DFT results

r2SCAN gives a (11-20)-oriented Al6Fe3MoSi2 surface in R-3m a surface energy σ of 1.7 J/m2.
r2SCAN gives a (111)-oriented SnIr6Sc surface in Fm-3m a surface energy σ of 1.9 J/m2.
r²SCAN+U gives a (100)-oriented CuLuO3 surface in P2_12_12_1 a surface energy σ of 1.1 J/m2.
r2SCAN predicts that a (210)-oriented Fe4ZrSc surface in F-43m has a surface energy σ of 2.4 J/m2.
r²SCAN+D4 predicts that the (10-14) surface of As2PoTe2 in R-3m (remark: perhaps lowered by a distortion) has a surface energy σ of 0.3 J/m2.
r2SCAN predicts that a (111)-oriented MoIr2O6 surface in P4_2/mnm has a surface energy σ of 1.7 J/m2.
r2SCAN predicts that a (105)-oriented Hf2PbO2 surface in I4/mmm has a surface energy σ of 1.0 J/m2.
r²SCAN+rVV10 gives a (100)-oriented Ag2SeO3 surface in P2_1/c a surface energy σ of 0.5 J/m2.
r2SCAN gives the (100) surface of YMgCu4 in Cmmm a surface energy σ of 1.3 J/m2.
r2SCAN gives a (311)-oriented MgLi6I8 surface in Fm-3m (remark: perhaps lowered by a distortion) a surface energy σ of 0.2 J/m2.
r2SCAN gives the (10-17) surface of K4MgP2 in R-3m a surface energy σ of 0.3 J/m2.
PBEsol predicts that a (112)-oriented NiNbAs surface in Pnma (ISPIN = 1) has a surface energy σ of 1.6 J/m2.
r²SCAN+rVV10 predicts that a (100)-oriented cristobalite-type BPO4 surface has a surface energy σ of 1.0 J/m2.
r²SCAN+rVV10 predicts that a (116)-oriented BeGeSb2 surface in I-42d has a surface energy σ of 0.9 J/m2.
r2SCAN predicts that a (10-13)-oriented Ga2CuMn3 surface in P-3m1 has a surface energy σ of 1.3 J/m2.
r²SCAN+rVV10 predicts that a (111)-oriented FeKSe2 surface in C2/c has a surface energy σ of 0.4 J/m2.
r2SCAN gives a (10-3)-oriented Os8TaTi surface in Pm a surface energy σ of 2.9 J/m2.
r2SCAN predicts that a (110)-oriented FeSi surface in C2/m has a surface energy σ of 1.9 J/m2.
r²SCAN+U+rVV10 gives the (11-1) surface of FeBrCl2 in C2/c a surface energy σ of 0.2 J/m2.
When FeO2H (lepidocrocite (γ), Cmcm) is measured, the mean surface energy is 0.62 J/m² (surface enthalpy, unhydrated surface). r²SCAN+U predicts that a (010)-oriented epsilon-FeO2H surface has a surface energy σ of 0.6 J/m2.
r2SCAN predicts that a (110)-oriented ZrSiO4 surface in I4_1/amd has a surface energy σ of 1.4 J/m2.
r2SCAN gives the (100) surface of AgInS2 in Pna21 a surface energy σ of 0.4 J/m2.
r2SCAN predicts that the (01-12) surface of ZrTiMn4 in R3m has a surface energy σ of 2.1 J/m2.
r2SCAN predicts that the (310) surface of Mn3SnB in Pm-3m has a surface energy σ of 1.5 J/m2.